Zr2AsP3S12 (space group Pm) by PBE -> isotropic aggregate VS 2.028 km s⁻¹, Debye temperature ΘD from the average sound velocity 226.0 K
naumannite (Ag2Se), (001) facet, slab thickness = 15.4 Å by r²SCAN (remark: doubtful: it includes the strain energy of another functional's geometry) -> γ_surf 0.42 J/m2
Ni2Fe3 (space group No. 12) by PBEsol -> electronic density of states near the Fermi level (within about 0.2 eV) 1.136 states/eV per atom, highest spin moment of any atom 2.506 μ_B [measured: Fe0.6Ni0.4 (alloy, Fm-3m): ordered moment = 2.44 μB (polycrystal, for Fe, 298 K, disordered, neutron scattering)]
Sn2PbBaF8, 2D sheet by MS2 -> ionization potential 6.19 eV
gamma-TiAl (space group P4/mmm), (101) surface, 6.9 Å film by r²SCAN -> electronic density of states near the Fermi level (within about 0.2 eV) 1.166 states/eV per atom
Ga2Ca (space group No. 194), V_Ca^{0}, 24 atoms/cell by PBE+D3(BJ) -> electronic density of states near the Fermi level (within about 0.4 eV) 0.247 states/eV per atom
ordered In0.5Ga0.5S (space group No. 156) by r2SCAN+D3(BJ) -> conduction-band effective mass 0.19 m_0
Na3P2NO6 (space group No. 44) by HSE06 (remark: doubtful: it includes the strain energy of another functional's geometry) -> excess enthalpy over a mechanical mixture of Imm2 NaNO2 and Imm2 NaPO2 1.778 meV/atom
ScTlS2 (space group No. 194), Sn_Sc, (0001)-oriented, in-plane biaxial strain of +1%, 1 of 8 sites doped by MACE-MPA-0 (machine-learned potential) -> substitution energy 4.03 eV
BiAlW (space group No. 107) by PBE (remark: without LO-TO splitting) -> highest phonon wavenumber at q = 0 (without LO–TO splitting) 293 cm-1
CuCo (space group No. 187), (11-20) facet, slab thickness = 6.1 Å by PBEsol (remark: doubtful) -> electron spin polarization in an energy window around EF -74.14 %
ordered In0.5Al0.5P (space group No. 156), (11-20) facet, slab thickness = 6.0 Å by PBEsol -> ionization potential 5.61 eV
ordered TiTa0.5Nb0.5Al6 (space group No. 47), V_Al^{0} (site 1 of 6), 32 atoms/cell by LDA -> electronic density of states near the Fermi level (within about 0.4 eV) 0.456 states/eV per atom
ordered Ge0.1Si0.9 (space group No. 8), Si_i^{0}, supercell of 30 atoms, under germanium-rich conditions by r²SCAN (remark: doubtful: it includes the strain energy of another functional's geometry) -> E_f 4.07 eV
ordered Cs0.25K0.75Cl0.5I0.5 (space group No. 139) by r²SCAN (remark: doubtful: the cell and its end members may not have kept one structure) -> excess enthalpy over a mechanical mixture of P4/mmm K2ClI and P4/mmm Cs2ClI 5.472 meV/atom
Li2Zn2AsP (space group P-4m2) by r²SCAN -> G_VRH 51.76 GPa, polycrystalline Young's modulus (Hill) 122.8 GPa, excess enthalpy over a mechanical mixture of F-43m LiZnAs and F-43m LiZnP 4.572 meV/atom, Poisson's ratio from the Hill-averaged bulk and shear moduli 0.186, longitudinal sound speed in the polycrystalline material 5.620 km s⁻¹, isotropic aggregate VS 3.489 km s⁻¹